Q: What does r2SCAN meta-GGA give for the (11-20) surface plane of Nb3VN4 in P3m1 (6.2 Å film)?
A: The ⟨dNN⟩ is 1.940 Å, the slab thickness d between the centres of the outermost atoms is 5.003 Å and the shortest interatomic distance is 1.783 Å.

Q: What does r²SCAN+D3(BJ) give for a neutral H interstitial in Cd4Se3Te in Pm (32-atom cell, from the pure elements)?
A: The formation energy is 2.14 eV.

Q: What does r2SCAN meta-GGA give for NpPd3 in P63/mmc?
A: The net magnetic moment μ is 0.85 μB per atom.

Q: What does BEEF-vdW give for Zr substituting for Y (6-fold site) in Y3RuO7 in C2221 (1 in 12) (remark: not the ground state; doubtful: the moment doesn't fit the electron count, so bands are partly filled on this k-mesh)?
A: The net spin magnetisation per cell is 9.358 μB and the largest local magnetic moment (spin contribution) is 1.882 μB.

Task: estimate the r2SCAN meta-GGA result for CaLa2CSn in P2/m.
Answer: density of states within about 0.4 eV of the Fermi energy 0.282 states/eV per atom

Task: estimate the r2SCAN meta-GGA result for Hf3TiC4 in Cmce.
Answer: average volume per atom 12.6 Å3/atom

Q: What does HISS give for a (110) surface slab of Cs2LiFeCl6 (about 14 Å thick, with F for the outermost Cl)?
A: The calculated band-gap energy is 3.82 eV.

Task: estimate the DFT (PBEsol) result for the (110) surface of Heusler YCu2In in Fm-3m (9.2 Å film).
Answer: work function φ 3.71 eV

Q: What does HSE06+D3 give for a 2D slab of CdCl2-type nickel(IV) oxide (2 layers)?
A: The cleavage energy is 0.29 J m⁻².

Q: What does r²SCAN+D3(BJ) give for a 2D slab of InGaS2 in Cm (1 layer) (remark: doubtful)?
A: The E_vac − E_CBM is 3.48 eV.

Task: estimate the DFT (PBEsol) result for the (010) surface plane of Ni3Cu in C2/m (4.9 Å film).
Answer: work function φ 4.56 eV

Task: estimate the HSE06 hybrid DFT result for the (100) surface plane of Cs2MgCl4 in I4/mmm (10.1 Å film).
Answer: calculated minimum direct band gap 5.739 eV

Q: What does HSE06 hybrid DFT give for the Cu_Ge defect in Zr3GeO8 in I-42m (1 in 4)?
A: The calculated largest Eg near the Fermi energy is 3.412 eV, the calculated ε(lowest unoccupied) − ε(highest occupied) is 1.752 eV, the net spin magnetisation per cell is 3 μB and the largest local magnetic moment (spin contribution) is 1.098 μB.

Task: estimate the DFT-LDA result for the (110) surface of Zr4TiZn in P4/mmm (4.4 Å film) (remark: doubtful: it includes the strain energy of another functional's geometry).
Answer: surface energy per unit area 1.79 J m⁻²

Q: What does r2SCAN meta-GGA give for La8Ir3Te4Se in R-3m?
A: The a-axis length is 8.699 Å and the c-axis length is 22.76 Å.

Task: estimate the HISS result for the (11-20) surface plane of Ni2Ag2In5Bi in P3m1 (9.0 Å film).
Answer: work function φ 4.12 eV